Calculated properties

| Formula | Case | Functional | Remark | Enthalpy relative to the separated reactants at 298 K [kJ mol⁻¹] |
|---|---|---|---|---|
| the product complex of the gas-phase abstraction Cu(acac)2 + OH → Cu(CH3C(O)CHC(CH2)O)(acac) + H2O | triplet; acac: acetylacetonate | PBE0-D3(BJ)//ωB97X-D3(BJ) | not checked against measurements | -127.3 |
| the reactant complex of the gas-phase abstraction Ir(acac)(cod) + H → Ir(cyclo[CH2CH2CHCHCH2CHCHCH])(acac) + H2 | doublet; acac: acetylacetonate, cod: 1,5-cyclooctadiene | PW6B95-D3(BJ)//ωB97X-D3(BJ) | not checked against measurements | -121.2 |
| intermediate complex in the gas-phase addition reaction of MoO$_2$F$_2$ with HCHO giving Mo(HCOO)(OH)F$_2$ | singlet, whose only reacting bonds are the old H-C and the new C-O | ωB97M-V//ωB97X-D3(BJ) | not checked against measurements | -12.2 |
| reactant complex of the gas-phase oxygen transfer Ir(EtCp) + N2O → IrO(EtCp) + N2 | S = 1 | ωB97M-V//ωB97X-D3(BJ) | not checked against measurements; strong spin-orbit coupling is left out | -108.2 |
| reactant complex of the gas-phase reaction Al(CH3CH(CH3)O)(CH3)2 + Si(O)(OSiH3)3 → Al(CH3CH(CH2)O)(CH3)2 + Si(OH)(OSiH3)3 | doublet; second reactant: a molecular model of a non-bridging oxygen, which is an Si-O radical; surface modeled: silica | ωB97M-V//ωB97X-D3(BJ) | not checked against measurements | -278.9 |
| intermediate of the gas-phase ligand exchange Cu(iPr-amd) + AlH(CH3)2 → CuH + Al(iPr-amd)(CH3)2 | singlet, with both the old and the new bonds; iPr-amd: N,N'-diisopropylacetamidinate | r2SCAN-D4//ωB97X-D3(BJ) | not checked against measurements | -285.0 |
| the product complex of the gas-phase ligand exchange AlF3 + SiH2Cl2 → AlClF2 + SiH2ClF | singlet | ωB97M-V//ωB97X-D3(BJ) | not checked against measurements | -91.4 |
| RhCl(CO)···Si$_2$H$_6$ precursor complex on the gas-phase oxidative-addition pathway to Rh(SiH$_3$)$_2$Cl(CO) | S = 1 | PW6B95-D3(BJ)//ωB97X-D3(BJ) | not checked against measurements | -65.7 |
| reactant complex of the gas-phase oxidative addition Rh(acac)(CO) + CH3OH → RhH(CH3O)(acac)(CO) | singlet; acac: acetylacetonate | PW6B95-D3(BJ)//ωB97X-D3(BJ) | not checked against measurements | -103.5 |
| product complex of the gas-phase protolysis Ir(Me-amd)(CO)2 + N2H4 → Ir(NH2NH)(CO)2 + HMe-amd | singlet; HMe-amd: N,N'-dimethylacetamidine, Me-amd: N,N'-dimethylacetamidinate | PW6B95-D3(BJ)//ωB97X-D3(BJ) | not checked against measurements | -18.2 |
| pre-reaction complex of the gas-phase protolysis NbF$_5$ + HN(CH$_3$)$_2$ → Nb(N(CH$_3$)$_2$)F$_4$ + HF | in the singlet electronic state | ωB97M-V//ωB97X-D3(BJ) | not checked against measurements | -136.2 |
| the reactant complex of the gas-phase abstraction NbCl5 + CH3 → NbCl4 + CH3Cl | doublet | PW6B95-D3(BJ)//ωB97X-D3(BJ) | not checked against measurements | -25.0 |
| BHBr$_2$···Al(CH$_3$)$_2$Br product complex formed by gas-phase ligand exchange between BBr$_3$ and AlH(CH$_3$)$_2$ | in the singlet electronic state | PW6B95-D3(BJ)//ωB97X-D3(BJ) | not checked against measurements | -164.2 |
| reactant-side complex (HfI$_4$ + Si(NH$_2$)$_4$ → Hf(NH$_2$)I$_3$ + SiI(NH$_2$)$_3$, gas phase) | singlet; second reactant: a molecular model of an amino group; surface modeled: silicon nitride | PW6B95-D3(BJ)//ωB97X-D3(BJ) | not checked against measurements | -166.1 |
| an intermediate of the gas-phase ligand exchange TaBr5 + Al(CH3)2Cl → TaBr4Cl + Al(CH3)2Br | singlet, with both the old and the new bonds | r2SCAN-D4//ωB97X-D3(BJ) | not checked against measurements | -86.8 |
| Ni(CH$_2$CHCH$_2$)Cl···SiH$_2$ClCH$_2$CHCH$_2$ product complex formed by gas-phase ligand exchange between Ni(CH$_2$CHCH$_2$)$_2$ and SiH$_2$Cl$_2$ | in the singlet electronic state | ωB97M-V//ωB97X-D3(BJ) | not checked against measurements | -37.1 |
| product complex of the gas-phase silylation Nb((CH3)3CN)(N(CH3)2)3 + Si2H6 → Nb((CH3)3CN)(N(CH3)2)2(SiH3) + SiH3N(CH3)2 | in the singlet electronic state | ωB97M-V//ωB97X-D3(BJ) | not checked against measurements | -12.6 |
| intermediate of the gas-phase reaction MoO2Br2 + Si(NH2)3 → MoO2Br + SiBr(NH2)3 | doublet, with both the old and the new bonds; second reactant: a molecular model of a K centre, which is a threefold Si with an unpaired electron; surface modeled: silicon nitride | ωB97M-V//ωB97X-D3(BJ) | not checked against measurements | -201.5 |
| intermediate formed when Nb(CH$_3$)$_3$Cl$_2$ undergoes gas-phase ligand exchange with BH$_3$ to yield NbH(CH$_3$)$_3$Cl and BH$_2$Cl | on the singlet surface, new bonds made with the old ones still present | PBE0-D3(BJ)//ωB97X-D3(BJ) | not checked against measurements | -98.3 |
| intermediate formed when TaBr$_5$ undergoes gas-phase ligand exchange with AlH$_3$ to yield TaHBr$_4$ and AlH$_2$Br | on the singlet surface, new bonds made with the old ones still present | r2SCAN-D4//ωB97X-D3(BJ) | not checked against measurements | -129.4 |
| the reactant complex of the gas-phase protolysis HfF4 + HCOOH → Hf(HCOO)F3 + HF | singlet | ωB97M-V//ωB97X-D3(BJ) | not checked against measurements | -97.9 |
| the reactant complex of the gas-phase oxidative addition Rh(EtCp) + SiH2Cl2 → Rh(SiH2Cl)(EtCp)Cl | triplet | PW6B95-D3(BJ)//ωB97X-D3(BJ) | not checked against measurements | -134.2 |
| the product complex of the gas-phase reaction HF + Si(OH)3(Si(OH)3) → SiH(OH)3 + SiF(OH)3 | singlet; second reactant: a molecular model of an oxygen vacancy, which is an Si-Si bond; surface modeled: silica | ωB97M-V//ωB97X-D3(BJ) | not checked against measurements | -222.2 |
| the reactant complex of the gas-phase protolysis Ni(acac)2 + HCl → Ni(acac)Cl + Hacac | triplet; Hacac: acetylacetone (enol), acac: acetylacetonate | PW6B95-D3(BJ)//ωB97X-D3(BJ) | not checked against measurements; a ground state's spin is unsure | -30.9 |